DFT results

crystal & system & method & remark & result \\
\hline
tetragonal Rb$_2$HgO$_2$(001)/chalcopyrite-type CuPN$_2$(101) heterojunction & - & r2SCAN+rVV10 with HSE06 band edges & - & valence-band offset (Rb$_2$HgO$_2$ minus CuPN$_2$) -0.23 eV; conduction-band offset (Rb$_2$HgO$_2$ minus CuPN$_2$) -0.13 eV \\
BaZr$_{0.25}$Ti$_{0.75}$O$_3$/SrZr$_{0.75}$Hf$_{0.25}$O$_3$ heterojunction, (001) orientation, at the in-plane lattice constant of BaZr$_{0.25}$Ti$_{0.75}$O$_3$ & - & a dielectric-dependent hybrid + spin-orbit coupling & - & valence-band offset (BaZr$_{0.25}$Ti$_{0.75}$O$_3$ minus SrZr$_{0.75}$Hf$_{0.25}$O$_3$) 0.653 eV; calculated E$_g$(BaZr$_{0.25}$Ti$_{0.75}$O$_3$) 3.402 eV; calculated E$_g$(SrZr$_{0.75}$Hf$_{0.25}$O$_3$) 5.999 eV \\
a-Hf$_{0.6}$Al$_{0.4}$O$_{1.8}$ on top of AlGaAs$_2$ & - & dielectric-dependent PBE0 & a learned potential made the glass; this method failed its lab check & calculated band gap of the dielectric 6.581 eV \\
cubic CuCl(110)/tetragonal Ga$_2$AsP(100) [zincblende (110)] heterojunction & - & r2SCAN+rVV10 with dielectric-dependent hybrid r2SCAN band edges & this method missed its lab check & valence-band offset (CuCl minus Ga$_2$AsP) -0.81 eV; conduction-band offset (CuCl minus Ga$_2$AsP) 0.39 eV \\
cubic CdTe(111)B grown on high-temperature BaSiO$_3$(001) & - & r2SCAN+rVV10 & - & ideal work of separation 0.57 J/m^2; minimum interfacial distance 2.13 Å; dipole potential step across the interface 1.37 eV \\
β-Al$_{0.25}$In$_{0.25}$Ga$_{1.5}$O$_3$/β-Ga$_2$O$_3$ heterojunction, ($\bar{2}$01) orientation, at the in-plane lattice constant of β-Ga$_2$O$_3$ & - & a dielectric-dependent hybrid + spin-orbit coupling & this method failed a lab check: barrier for holes & valence-band offset (β-Al$_{0.25}$In$_{0.25}$Ga$_{1.5}$O$_3$ minus β-Ga$_2$O$_3$) 0.098 eV \\
R-3 CrBr3(0001) on P42/mnm MgSb2O6(001) & - & r2SCAN+rVV10 & - & ideal work of separation 0.31 J/m^2; minimum interfacial distance 3.23 Å; dipole potential step across the interface -0.48 eV \\
TiN(110) contact to single-layer GaSe & - & r2SCAN+rVV10 with HSE06 band edges & the sheet didn't stay whole; this method failed a lab check: a barrier's change between two contacts, against spectra & Schottky barrier to the conduction band 0.893 eV; Schottky barrier to the valence band 2.095 eV \\
HfGa$_2$/3C-SiC(001) contact & - & r2SCAN with HSE06 band edges & this method failed its lab check & Schottky barrier to the conduction band 0.50 eV; Schottky barrier to the valence band 1.73 eV \\
Hg$_{0.5625}$Mg$_{0.4375}$S$_{0.5}$Te$_{0.5}$/CdSeTe (12.5% Te) heterojunction, (001) orientation, at the in-plane lattice constant of ZnTe & - & HSE06 + spin-orbit coupling & - & conduction-band offset (CdSe$_{0.875}$Te$_{0.125}$ minus Hg$_{0.5625}$Mg$_{0.4375}$S$_{0.5}$Te$_{0.5}$) -0.029 eV; valence-band offset (Hg$_{0.5625}$Mg$_{0.4375}$S$_{0.5}$Te$_{0.5}$ minus CdSe$_{0.875}$Te$_{0.125}$) 0.158 eV; calculated E$_g$(Hg$_{0.5625}$Mg$_{0.4375}$S$_{0.5}$Te$_{0.5}$) 1.093 eV; calculated E$_g$(CdSe$_{0.875}$Te$_{0.125}$) 1.222 eV \\
HfSi2 on 3C-SiC(001) & - & r2SCAN & - & interfacial energy γ 2.12 J/m^2 \\
orthorhombic Y$_3$Ge$_5$(011) grown on orthorhombic InGaN$_2$(100) [wurtzite (11-20)] & - & r2SCAN+rVV10 & - & minimum interfacial distance 1.92 Å; dipole potential step across the interface 0.41 eV \\
matlockite-type LaOBr(001) with a Sn(100) overlayer & - & r2SCAN+rVV10 with HSE06 band edges & - & Schottky barrier to the conduction band 1.47 eV \\
Al0.6875Ga0.3125N/Al0.4375Ga0.5625N on Al0.625Ga0.375N(0001) & - & HSE06 + spin-orbit coupling & - & conduction-band offset (Al$_{0.4375}$Ga$_{0.5625}$N minus Al$_{0.6875}$Ga$_{0.3125}$N) -0.341 eV; calculated E$_g$(Al$_{0.6875}$Ga$_{0.3125}$N) 4.735 eV; calculated E$_g$(Al$_{0.4375}$Ga$_{0.5625}$N) 4.214 eV \\
Fm-3m ZrO2(111), distorted by relaxation, on Fm-3m Rh(111) & - & r2SCAN+rVV10 & an idealized interface; this method failed its lab check & inverse interfacial capacitance density at fixed ionic positions -0.2 m²/F; added EOT (electronic response only) -0.1 Å \\
sulfur replacing germanium or silicon at the interface between the Ge layer and the Si$_{0.25}$Ge$_{0.75}$(001) substrate & areal density 1.59 × 10¹⁴ cm⁻² & r2SCAN & the alloy is an ordered stand-in & ΔE (substituting for Ge in Si$_{0.25}$Ge$_{0.75}$ atomic layer 2, relative to the main interface site) 0.00 eV; site energy w.r.t. the main interface site (substituting for Ge, 1st Si$_{0.25}$Ge$_{0.75}$ atomic layer) 0.10 eV; relative energy when substituting for Ge in the bulk-like region of Ge (main interface site = 0) 0.18 eV \\
pyrochlore Gd$_2$Ti$_2$O$_7$(100)/orthorhombic BaBr$_2$(100) heterojunction & - & r2SCAN+rVV10 with HSE06 band edges & 4f levels left out & valence-band offset (Gd$_2$Ti$_2$O$_7$ minus BaBr$_2$) 0.55 eV; conduction-band offset (Gd$_2$Ti$_2$O$_7$ minus BaBr$_2$) -0.15 eV \\
V(110) on Al2O3(0001) (corundum structure) & - & r2SCAN+rVV10 & - & interface spacing 1.92 Å \\
Ni(111) on BN(0001) (layered boron nitride structure) & - & r2SCAN+rVV10 with HSE06 band edges & - & Schottky barrier to the conduction band 3.13 eV \\
Al/InAlAs$_2$(110) contact & - & r2SCAN with HSE06 band edges & this method failed a lab check: a barrier's change between two contacts on one III–V crystal; this method failed a lab check: a barrier's change between two nitrides or other such compounds on Si or Ge & Schottky barrier to the conduction band 0.53 eV; Schottky barrier to the valence band 0.83 eV \\
P63mc AlN(10-10) on Fm-3m TiC(100) & - & r2SCAN+rVV10 & this method missed its lab check & ion-clamped dielectric constant of the film perpendicular to its plane 4.20 \\
tetragonal Ni$_3$P(110) grown on cubic BaNbO$_3$(100) & - & r2SCAN+rVV10 & - & ideal work of separation 1.85 J/m^2; minimum interfacial distance 1.98 Å; contact potential across the interface 2.50 eV \\
InSe(0001) (P6$_3$/mmc)/rhombohedral RbErO$_2$(0001) heterojunction & - & r2SCAN+rVV10 with HSE06 band edges & 4f levels left out & valence-band offset (InSe minus RbErO$_2$) -0.83 eV; conduction-band offset (InSe minus RbErO$_2$) -4.80 eV \\
I41/amd TiO2(101) on P-3m1 La2O3(0001) & - & r2SCAN+rVV10 & - & ideal work of separation 1.71 J/m^2; minimum interfacial distance 1.82 Å; dipole potential step across the interface 1.66 eV \\
R-3m RbErS2(10-14) on Fm-3m PbSe(110) & - & r2SCAN+rVV10 with HSE06 band edges & 4f levels left out & valence-band offset (RbErS$_2$ minus PbSe) -1.23 eV \\
Y$_5$Si$_3$/c-BN(110) contact & - & r2SCAN with HSE06 band edges & this method failed its lab check & Schottky barrier to the conduction band 2.16 eV; Schottky barrier to the valence band 3.62 eV \\
LaScO$_3$/PbHf$_{0.25}$Sn$_{0.75}$O$_3$ heterojunction, (001) orientation, at the in-plane lattice constant of PrScO$_3$ & - & a dielectric-dependent hybrid + spin-orbit coupling & this method failed a lab check: barrier for electrons & conduction-band offset (PbHf$_{0.25}$Sn$_{0.75}$O$_3$ minus LaScO$_3$) -2.300 eV \\
BN(0001) (layered boron nitride type) with an Ir(111) overlayer & - & r2SCAN+rVV10 & this method failed its lab check & ideal work of separation 0.53 J/m^2; work of adhesion (limited to the metal's work of cohesion) 0.53 J/m^2; contact angle θ 145 ° \\
β-(Al0.125Ga0.875)2O3/β-Ga2O3 heterojunction, (001) orientation, at the in-plane lattice constant of β-(Al0.125Ga0.875)2O3 & - & a dielectric-dependent hybrid + spin-orbit coupling & this method failed a lab check: barrier for holes & valence-band offset (β-(Al0.125Ga0.875)2O3 minus β-Ga2O3) -0.013 eV \\
P substituting for Si at the NiSi(010)/Si(001) interface & areal density 1.69 × 10¹⁴ cm⁻² & r2SCAN & an idealized interface; this method failed its lab check & segregation energy from bulk Si -0.74 eV; impurity segregation energy (interface minus bulk NiSi) -0.60 eV; partition energy in NiSi relative to Si -0.14 eV; n-type SBH modulation by the interfacial dopant, relative to the undoped contact -0.07 eV \\
R-3m TlErS2(0001) on F-43m ZnSe(111)A & - & r2SCAN+rVV10 with HSE06 band edges & 4f levels left out & valence-band offset (TlErS$_2$ minus ZnSe) 1.20 eV; conduction-band offset (TlErS$_2$ minus ZnSe) 0.67 eV \\
amorphous Ta2O5 on monolayer MoTe2 & - & r2SCAN with hybrid band edges & a learned potential made the glass; this method failed its lab check & electron injection barrier 0.472 eV; hole injection barrier 3.834 eV \\